{"formula": "RhTa₈", "sg": "I4/mmm", "case": "(100) surface, slab thickness = 9.7 Å", "xc": "DFT-LDA", "remark": "doubtful: it includes the strain energy of another functional's geometry", "E_surf [J m⁻²]": 3.60}
{"formula": "LiBr", "case": "(11-20) film, about 8 Å thick, with F for the outermost Br", "xc": "hybrid DFT (HSE06)", "computed E_gap [eV]": 5.93}
{"formula": "Al₅Cu₂Ni₂Ru", "case": "(110)-cut slab, thickness: approx. 8 Å, indexing: ordered cell, substitution: Ti for outermost Al", "xc": "DFT (PBEsol)", "WF [eV]": 4.28}
{"formula": "PtS₆Sn₂", "sg": "C2/m", "case": "nanosheet, layer number N = 1", "xc": "MACE-MPA-0+D3(BJ) (machine-learned potential)", "cleavage energy [J m⁻²]": 0.47}
{"formula": "In₃Sr₂", "sg": "Fdd2", "case": "neutral In monovacancy (10-fold site), calculated in a cell of 30 atoms", "xc": "DFT (r2SCAN)", "electronic density of states near the Fermi level (within about 0.4 eV) [states/eV per atom]": 0.513}
{"formula": "Sc2Te3", "sg": "Immm", "case": "(010) surface, 11.5 Å film", "xc": "BEEF-vdW", "E_vac − E_CBM [eV]": 4.66}
{"formula": "InGaAl2P4", "sg": "R3m", "xc": "DFT (PBEsol)", "computed widest band gap in the vicinity of the Fermi level [eV]": 1.115, "computed E_LUMO − E_HOMO [eV]": 1.115}
{"formula": "rocksalt gallium monotelluride", "sg": "Fm3̄m", "xc": "TM", "remark": "doubtful", "electronic density of states near the Fermi level (within about 0.4 eV) [states/eV per atom]": 0.472}
{"formula": "zirconium(IV) oxide", "sg": "C2/m", "case": "(010) surface, slab thickness = 16.3 Å", "xc": "r2SCAN+D3(BJ)-ATM", "E_surf [J m⁻²]": 1.58, "experiment": "ZrO2 (amorphous): mean surface energy 0.5 J/m² (surface in air, drop solution calorimetry)"}
{"formula": "vanadium trifluoride", "sg": "Pnma", "case": "(001) surface, slab thickness = 7.8 Å", "xc": "DFT (PBEsol)", "E_surf [J m⁻²]": 0.74}
{"formula": "Mg₃O₈Sn₅", "sg": "P4mm", "xc": "r2SCAN+rVV10", "ΔHf [eV per atom]": -1.80}
{"formula": "NiPtSb₄", "sg": "P2/m", "case": "(110) surface, slab thickness = 9.5 Å", "xc": "DFT (PBEsol)", "WF [eV]": 4.61}
{"formula": "CaPZn", "sg": "C2/m", "case": "(100) surface, slab thickness = 9.6 Å", "xc": "HSEsol", "WF [eV]": 3.23}
{"formula": "Br₂CsFSn", "sg": "P2₁/m", "xc": "optB88-vdW", "CBM effective mass [m₀]": 0.56}
{"formula": "InSn2", "sg": "I4/mmm", "xc": "WC", "electronic density of states near the Fermi level (within about 0.2 eV) [states/eV per atom]": 0.519}
{"formula": "Sr2SeBr2", "sg": "R-3m", "xc": "rVV10", "elastic stiffness c13 [GPa]": 13.89, "elastic stiffness c33 [GPa]": 26.43, "elastic stiffness c44 [GPa]": 9.40, "Poisson's ratio νH in the Hill approximation": 0.280}